DFT results

At the PET-OMat-S (machine-learned potential) level, Ni2AuAgPb4 [P2/m] (on the lattice of Ni2AuAgSn4) shows a VRH shear modulus G of 27.16 GPa, a Young's modulus E in the Hill approximation of 75.43 GPa, a polycrystalline Poisson's ratio ν (Hill average) of 0.389, a longitudinal sound velocity v_l (polycrystalline) of 3.413 km/s, a speed of sound (shear waves, polycrystal) of 1.456 km/s and a θ_D from elastic constants of 179.7 K.
At the PET-OMat-S (machine-learned potential) level, WFeB2 [Pnma] shows a VRH shear modulus G of 182.1 GPa, a Young's modulus E in the Hill approximation of 458.1 GPa, a max. Γ phonon freq. (computed cell) of 887.4 1/cm, a polycrystalline Poisson's ratio ν (Hill average) of 0.258, a longitudinal sound velocity v_l (polycrystalline) of 6.888 km/s and a speed of sound (shear waves, polycrystal) of 3.937 km/s.
According to MEAM (force field), Mn13Fe3 [Amm2] has a VRH shear modulus G of 41.01 GPa, a Young's modulus E in the Hill approximation of 112.2 GPa, a polycrystalline Poisson's ratio ν (Hill average) of 0.368, a longitudinal sound velocity v_l (polycrystalline) of 5.143 km/s, a speed of sound (shear waves, polycrystal) of 2.353 km/s and a θ_D from elastic constants of 341.5 K.
At the PET-OMAD-S (machine-learned potential) level, Ti3MoAl2 [P-3m1] shows a VRH shear modulus G of 49.73 GPa, a Young's modulus E in the Hill approximation of 132.8 GPa, an elastic stiffness coefficient c11 of 215.9 GPa, an elastic stiffness coefficient c12 of 116.2 GPa, an elastic stiffness coefficient c13 of 75.57 GPa and an elastic stiffness coefficient c33 of 244.4 GPa.
According to MACE-MPA-0 (machine-learned potential), Pr2Hf2O5S2 [I4/mmm] has a VRH shear modulus G of 51.40 GPa, a Young's modulus E in the Hill approximation of 136.2 GPa, an elastic stiffness coefficient c11 of 217.2 GPa, an elastic stiffness coefficient c12 of 82.20 GPa, an elastic stiffness coefficient c13 of 96.97 GPa and an elastic stiffness coefficient c33 of 181.7 GPa.
According to PET-MAD-S 1.6 (machine-learned potential), Y3RuSn3Ge2 [P-62m] has a VRH shear modulus G of 28.60 GPa, a Young's modulus E in the Hill approximation of 76.57 GPa, an elastic stiffness coefficient c11 of 103.3 GPa, an elastic stiffness coefficient c12 of 75.17 GPa, an elastic stiffness coefficient c13 of 48.74 GPa and an elastic stiffness coefficient c33 of 163.9 GPa.
According to SevenNet-l3i5 (machine-learned potential), Cs3KRb2O6 [Imm2] has a VRH shear modulus G of 6.05 GPa, a Young's modulus E in the Hill approximation of 16.22 GPa, a polycrystalline Poisson's ratio ν (Hill average) of 0.341, a longitudinal sound velocity v_l (polycrystalline) of 2.545 km/s, a speed of sound (shear waves, polycrystal) of 1.251 km/s and a θ_D from elastic constants of 142.6 K.
According to PET-OMat-S (machine-learned potential), Sc2TiIn [P4/mmm] has a VRH shear modulus G of 38.56 GPa, a Young's modulus E in the Hill approximation of 97.73 GPa, an elastic stiffness coefficient c11 of 111.0 GPa, an elastic stiffness coefficient c12 of 31.74 GPa, an elastic stiffness coefficient c13 of 63.07 GPa and an elastic stiffness coefficient c33 of 94.98 GPa.
According to rigid-ion Morse (force field), BaZnGe2O6 [R-3] (on the lattice of SrZnGe2O6) has a VRH shear modulus G of 51.83 GPa, a Young's modulus E in the Hill approximation of 136.4 GPa, an elastic stiffness coefficient c11 of 292.7 GPa, an elastic stiffness coefficient c12 of 102.5 GPa, an elastic stiffness coefficient c13 of 53.53 GPa and an elastic stiffness coefficient c33 of 166.4 GPa.
According to MACE-MPA-0 (machine-learned potential), La3Co2NiSn3 [P-62m] has a VRH shear modulus G of 34.62 GPa, a Young's modulus E in the Hill approximation of 89.72 GPa, an elastic stiffness coefficient c11 of 110.7 GPa, an elastic stiffness coefficient c12 of 47.17 GPa, an elastic stiffness coefficient c13 of 58.55 GPa and an elastic stiffness coefficient c33 of 110.1 GPa.
According to SevenNet-0 (machine-learned potential), GeSi6C6Sn [R3m] has a VRH shear modulus G of 66.29 GPa, a Young's modulus E in the Hill approximation of 173.9 GPa, an elastic stiffness coefficient c11 of 259.9 GPa, an elastic stiffness coefficient c12 of 90.59 GPa, an elastic stiffness coefficient c13 of 105.3 GPa and an elastic stiffness coefficient c33 of 264.7 GPa.
At the PET-OMat-S (machine-learned potential) level, Fe6InSi [P-6m2] shows a VRH shear modulus G of 50.91 GPa, a Young's modulus E in the Hill approximation of 135.2 GPa, an elastic stiffness coefficient c11 of 202.2 GPa, an elastic stiffness coefficient c12 of 105.0 GPa, an elastic stiffness coefficient c13 of 78.97 GPa and an elastic stiffness coefficient c33 of 252.9 GPa.